First-principles data

rev-vdW-DF2 run on CO₂* → CO* + O* step on the Si-terminated PtSi(011) slab (axes b < a < c) (remark: this method missed its lab check) finished: activation barrier from the adsorbed reactant = 0.35 eV, energy of the transition state relative to the gas-phase reactant = -0.14 eV
DFT (r2SCAN) run on diamond cubic Si, Sn_Si-Cᵢ, charge 0, Cs symmetry, local vibrational mode: the 3rd highest of 3, mostly of atoms other than the defect's C finished: share of the mode's kinetic energy (on a Si 1.79 Å from the defect's C) = 0.33, share of the mode's kinetic energy (on a Si 1.78 Å from the defect's C) = 0.31, share of the mode's kinetic energy (on a Si 1.74 Å from the defect's C) = 0.14
hybrid DFT (HSE06) run on wz-Zn₀.₆₇Mg₀.₃₃O with a cation-site Ca concentration of 4.17%, fully relaxed, single Zn₃₀Mg₁₆Ca₂O₄₈ SQS (remark: not checked against measurements) finished: longitudinal sound speed along c at open circuit = 6.74 km/s
DFT (r2SCAN) run on non-crystalline In–Ga–Zn oxide with [In]:[Ga]:[Zn] = 2:1:1, O atom (neighbours Zn at 2.07 Å (which has 4 O), In at 2.16 Å (4 O), In at 2.21 Å (6 O), In at 2.24 Å (6 O); 3.97 Å from the defect) at an O vacancy holding one H (charge 0; as H on metal; the missing O was bonded to 3 In and 1 Zn; nearest metals In at 1.8 Å, Zn at 2.1 Å, In at 2.2 Å, In at 2.4 Å and Ga at 3.3 Å) (remark: not checked against measurements; a learned potential made the glass; it may ionize in a larger cell; this form is never the stable one in HSE06) finished: isotropic ¹⁷O hyperfine coupling = -31.5 MHz, principal ¹⁷O hyperfine value (smallest in size) = -24.8 MHz, principal ¹⁷O hyperfine value (middle in size) = -24.8 MHz, principal ¹⁷O hyperfine value (largest in size) = -44.8 MHz